Simulation summary

LDA predicts that Mg2PbSnS4 (space group Pmm2) has an energy of formation of -1.01 eV per atom.